a constant relaxation time in r²SCAN with spin-orbit coupling run on Ga2GeSe (space group I-42d), temperature: 300, doping: 20 finished: Seebeck coefficient at room temperature and an electron concentration of 10²⁰ cm⁻³ in the constant relaxation time approximation = -76 μV K⁻¹, S (p-type, 10²⁰ cm⁻³, 300 K, constant τ) = 153 μV K⁻¹
r2SCAN run on Nb4Ta3Ag8AsO24 (space group I4/mmm, No. 139), (101) facet finished: surface energy σ = 0.74 J m-2
r²SCAN+rVV10 run on Sb2TeSe2 (space group R-3m, No. 166), neutral Te monovacancy finished: vacancy-induced change in total magnetic moment = 0.00 μB
r²SCAN+rVV10 run on GaPtMg2 (space group P63/mmc, No. 194) finished: degree of elongation of the equilibrium particle shape = 1, flatness of the minimum-surface-energy crystal shape = 1.24, percentage of total facet area from the dominant form in the equilibrium morphology = 23 %, average surface energy γ_avg of the Wulff particle = 1.305 J m-2, E_f of a 5 nm nanoparticle = -0.505 eV atom⁻¹, Wulff crystal sphericity = 0.96
r²SCAN+rVV10 run on NbSeBr3 (space group P2/c, No. 13) finished: shear modulus = 6 GPa, elastic modulus = 17 GPa
r2SCAN run on CdMg3S4 (space group P-43m, No. 215) finished: compression modulus = 60 GPa
r²SCAN+rVV10 run on Al3Pd2Ba (space group P6/mmm, No. 191) finished: compression modulus = 88 GPa
r²SCAN+rVV10 run on KSn3As3 (space group Pnma) finished: formation energy from the elements = -0.32 eV atom⁻¹
r2SCAN run on Sc5GeTe4 (space group C2/m, No. 12), (101) facet finished: work function φ = 3.33 eV
r²SCANh run on Zn3Mo3N (space group Fd-3m, No. 227) finished: formation energy from the elements = -0.21 eV atom⁻¹
r²SCAN+rVV10 run on W2TeS3 (space group Imm2) finished: calculated smallest direct gap = 0.69 eV
HSE06 run on V16Se15Br (space group Cm, No. 8) finished: calculated Eg = 0.46 eV
r2SCAN run on La3Cu3Bi4 (space group I-43d) finished: formation energy from the elements = -0.77 eV atom⁻¹
r²SCAN+rVV10 run on Sn3InCuS8 (space group R3m, No. 160) finished: theoretical density = 4.64 g/cc, cohesion energy = 3.78 eV atom⁻¹
r2SCAN run on Sr8Ba7KO16 (space group C2/m, No. 12), (20-3) facet finished: surface energy σ = 0.66 J m-2
r2SCAN run on AlLiTe2 (space group I-42d, No. 122), neutral Al monovacancy, aluminum-rich environment finished: ΔEf = 3.80 eV
evGW0 run on Ag2BeSiS4 (space group I-4) finished: calculated Eg = 3.77 eV
r2SCAN run on Au2PbF8 (space group I422, No. 97) finished: average volume per atom = 16.8 Å³ per atom
r²SCAN+rVV10 run on La5Te4I (space group R-3m, No. 166) finished: formation energy from the elements = -1.70 eV atom⁻¹
r2SCAN run on Bi2WO6 (space group Pca21) finished: theoretical density = 9.28 g/cc, signed distance to the hull of all other phases (positive above) = -44 meV atom⁻¹, cohesion energy = 5.13 eV atom⁻¹; vs measured: density 9.5 g/cm³
HSE06 run on TaAcO4 (space group Cmc21, No. 36) finished: average volume per atom = 14.2 Å³ per atom
r2SCAN run on MoHfC2 (space group R3m, No. 160), interstitial S atom (remark: with one C atom pushed out of its site, with the framework broken) finished: binding energy for single-S insertion = -3.82 eV
r2SCAN run on LaLu8Y7O32 (space group Cm, No. 8) finished: theoretical density = 7.31 g/cc, signed distance to the hull of all other phases (positive above) = 26 meV atom⁻¹, cohesion energy = 6.49 eV atom⁻¹
r²SCAN+U run on AuKO (space group I4/mmm, No. 139) finished: average volume per atom = 21.6 Å³ per atom